First-principles data

Within MS-B86bl, CaPd2InGa in P4/nmm (remark: doubtful: it includes the strain energy of another functional's geometry) is found to have a heat of formation of -0.71 eV per atom.

Neutral interstitial Cd in ordered Mg0.125Cd0.125Zn0.75O in Pm (32-atom cell) was studied in r2SCAN+D3(BJ), where its computed maximum bandgap in the neighbourhood of the Fermi energy equals 0.557 eV and its computed gap between the highest occupied and lowest unoccupied levels equals 0.293 eV.

CaHg2 (11-20) in P6/mmm (4.9 Å film) was studied in hybrid DFT (HSE06), where its workfunction equals 3.38 eV.

CrNi5 (10-10) in P-62m (7.4 Å film) was studied in hybrid DFT (HSE06), where its computed bandgap energy equals 0.00 eV.

Sr2Pt4Zn3In in P-4m2 was studied in rMS-RPBEl, where its DOS near EF (about ±0.4 eV) equals 0.348 states/eV per atom.

Within rev-vdW-DF2, GaB5N6 in P-62m is found to have a volume of 9.7 Å³ per atom.

LiInF3 in P-1 was studied in DFT-PBEsol, where its volume equals 15.7 Å³ per atom.

The (110) surface of Fe3Ge in Fm-3m (4.0 Å film) was studied in DFT (r2SCAN), where its specific surface energy equals 1.68 J/m².

A neutral O vacancy in Mg3ZnO4 in P-43m (32-atom cell) was studied in SOGGA11, where its computed maximum bandgap in the neighbourhood of the Fermi energy equals 2.274 eV and its computed gap between the highest occupied and lowest unoccupied levels equals 2.274 eV.

A two-dimensional structure of ordered W0.5Mo0.5Se0.5Te1.5 in Pmn21 (2 layers) was studied in r2SCAN+rVV10 (remark: doubtful), where its electron affinity (EA) equals 4.28 eV.

ScPd2In2 in P-3m1 was studied in MS-PBEl, where its volume equals 20.0 Å³ per atom.

Within hybrid DFT (HSE06), the (10-11) surface of ScCo6Ge4Si2 in P6/mmm (7.4 Å film) (remark: doubtful: it includes the strain energy of another functional's geometry) is found to have a specific surface energy of 2.08 J/m².

Within DFT-PBEsol, Ca substituting for Mg in MgLa2Cu4Si3 in P-4m2 (1 in 4) is found to have a DOS near EF (about ±0.4 eV) of 0.442 states/eV per atom.

Cd-site Au (site 2 of 2) in AcCd2BiO6 in R3 (1 in 6) was studied in hybrid DFT (HSE06), where its substitution energy equals 3.59 eV.

Within GAM, IrCo5 in Cm is found to have a magnetic moment per atom of 1.54 μB per atom.

Within hybrid DFT (HSE06), a neutral S antisite on the Se site in SrGa2S2Se2 in Cccm (42-atom cell) is found to have an average nearest-neighbor outward relaxation at the defect site of -0.034 Å and a greatest distance moved by any host atom of 0.074 Å.

Within DFT-PBEsol, Ge-site Nb (6-fold site) in titanite-type CaGe2O5 in C2/c (1 in 8) (remark: doubtful: the moment doesn't fit the electron count, so bands are partly filled on this k-mesh) is found to have a total spin moment per cell of 0.833 Bohr magnetons and a highest spin moment of any atom of 0.364 Bohr magnetons.

Na10AsPO8Te2 in P-4m2 was studied in TASK (remark: doubtful), where its direction-averaged hole mass mh (harmonic mean) equals 2.301 m0.

Within r2SCAN+SOC, IrRhAl4 (010) in C2/m (7.1 Å film) is found to have a workfunction of 4.52 eV.

Within DFT (r2SCAN), O-site S (next to 1 Cd and 3 Zn) in CdZn5O6 in C222 (1 in 12) is found to have a lattice parameter a of 4.729 Å, a b lattice parameter of 13.94 Å, a unit-cell edge length c of 4.721 Å, a mean dopant–neighbour distance over the 4 closest atoms of 2.292 Å and a lattice volume change on a per-atom basis of 4.176 %.

Within PBEsol+DMFT, FePt5 in P-62m is found to have a computed bandgap energy of 0.00 eV.

Y2SbTe (110) in P4/mmm (15.3 Å film) was studied in HISS+SOC (remark: doubtful), where its DOS near EF (about ±0.2 eV) equals 0.356 states/eV per atom.

Within DFT-PBEsol, U2N2Te (101) in I4/mmm (7.3 Å film) is found to have an avg. NN distance rNN of 2.337 Å, a z_max − z_min of the slab's atomic positions of 5.723 Å and a shortest nearest-neighbor distance of 2.082 Å.

Within vdW-DF3-opt1, MgZrIrAl in F-43m is found to have a direction-averaged hole mass mh (harmonic mean) of 0.610 m0.